{"formula": "the transition state of the gas-phase protolysis GeH3NH2 + NH3 → GeH2(NH2)2 + H2", "case": "singlet path", "xc": "ωB97X-D3(BJ)", "magnitude of the imaginary frequency [cm-1]": 1320, "Ge-H distance (additional bond between the two reactants) [Å]": 2.09, "Ge-H Mayer bond order (additional bond between the two reactants)": 0.12, "total Hirshfeld charge on the first reactant's atoms [e]": -0.15}
{"formula": "gas-phase silylation transition structure for Sb(N(CH3)2)3 + SiH4 → Sb(N(CH3)2)2(SiH3) + HN(CH3)2", "case": "singlet pathway", "xc": "ωB97X-D3(BJ)", "magnitude of the imaginary frequency [cm-1]": 979, "total Hirshfeld charge on the first reactant's atoms [e]": 0.35}
{"formula": "transition state of the gas-phase protolysis MoH2Cp2 + HBr → MoHCp2Br + H2", "case": "singlet pathway", "xc": "ωB97X-D3(BJ)", "magnitude of the imaginary frequency [cm-1]": 604, "Mo-H distance (additional bond between the two reactants) [Å]": 2.42, "Mo-H Mayer bond order (additional bond between the two reactants)": 0.16, "total Hirshfeld charge on the first reactant's atoms [e]": 0.57}
{"formula": "gas-phase protonolysis TS for TaFI4 + HF → TaF2I3 + HI", "case": "singlet pathway", "xc": "ωB97X-D3(BJ)", "magnitude of the imaginary frequency [cm-1]": 847, "total Hirshfeld charge on the first reactant's atoms [e]": 0.05}
{"formula": "transition state of the gas-phase reaction Ru(cymene) + C6H5OH → RuH(OC6H5)(cymene)", "case": "singlet path; second reactant: a molecular model of a phenolic hydroxyl; surface modeled: an oxidised carbon mask, or a resist; cymene: p-cymene", "xc": "ωB97X-D3(BJ)", "remark": "another of the model's groups binds in the highest saddle, which may lie too low", "magnitude of the imaginary frequency [cm-1]": 1416, "Ru-C distance (shorter additional bond between the two reactants) [Å]": 2.09, "Ru-C Mayer bond order (shorter additional bond between the two reactants)": 0.44, "Ru-C distance (longer additional bond between the two reactants) [Å]": 2.27, "Ru-C Mayer bond order (longer additional bond between the two reactants)": 0.51, "total Hirshfeld charge on the first reactant's atoms [e]": 0.23}
{"formula": "transition state of the gas-phase reaction Hf(MeCp)2(CH3)2 + Si(OH)2(OSiH3)2 → Hf(OSi(OH)(OSiH3)2)(MeCp)2(CH3) + CH4", "case": "singlet path; second reactant: a molecular model of a geminal silanol; surface modeled: silica", "xc": "ωB97X-D3(BJ)", "magnitude of the imaginary frequency [cm-1]": 320, "Hf-H distance (additional bond between the two reactants) [Å]": 2.23, "Hf-H Mayer bond order (additional bond between the two reactants)": 0.14, "total Hirshfeld charge on the first reactant's atoms [e]": 0.05}
{"formula": "transition state of the gas-phase insertion MoHCp(CO)3 + SiCl2 → Mo(SiHCl2)Cp(CO)3", "case": "singlet pathway", "xc": "ωB97X-D3(BJ)", "magnitude of the imaginary frequency [cm-1]": 275, "total Hirshfeld charge on the first reactant's atoms [e]": 0.35}
{"formula": "transition state of the gas-phase ligand exchange Ru(Me-amd)2(CO)2 + AlCl3 → Ru(Me-amd)Cl(CO)2 + Al(Me-amd)Cl2", "case": "singlet path, step 1 of 2; Me-amd: N,N'-dimethylacetamidinate", "xc": "ωB97X-D3(BJ)", "magnitude of the imaginary frequency [cm-1]": 92, "total Hirshfeld charge on the first reactant's atoms [e]": 0.36}
{"formula": "gas-phase protonolysis TS for SiBrI3 + HI → SiI4 + HBr", "case": "singlet pathway", "xc": "ωB97X-D3(BJ)", "magnitude of the imaginary frequency [cm-1]": 440, "Br-I distance (additional bond between the two reactants) [Å]": 3.31, "Br-I Mayer bond order (additional bond between the two reactants)": 0.12, "total Hirshfeld charge on the first reactant's atoms [e]": 0.04}
{"formula": "transition state of the gas-phase abstraction Cu(dmap)2 + CH3 → Cu(CH3N(CH3)CHCH(CH3)O)(dmap) + CH4", "case": "singlet path; dmap: 1-dimethylamino-2-propoxide", "xc": "ωB97X-D3(BJ)", "magnitude of the imaginary frequency [cm-1]": 570, "Cu-C distance (additional bond between the two reactants) [Å]": 1.92, "Cu-C Mayer bond order (additional bond between the two reactants)": 0.95, "total Hirshfeld charge on the first reactant's atoms [e]": 0.15}
{"formula": "the transition state of the gas-phase oxidative addition RhH(CO)3 + PH3 → RhH2(PH2)(CO)3", "case": "singlet path", "xc": "ωB97X-D3(BJ)", "magnitude of the imaginary frequency [cm-1]": 300, "total Hirshfeld charge on the first reactant's atoms [e]": 0.09}
{"formula": "transition state of the gas-phase protolysis MoO2(acac)2 + CH3OH → MoO2(CH3O)(acac) + Hacac", "case": "singlet path; Hacac: acetylacetone (enol), acac: acetylacetonate", "xc": "ωB97X-D3(BJ)", "magnitude of the imaginary frequency [cm-1]": 636, "total Hirshfeld charge on the first reactant's atoms [e]": -0.06}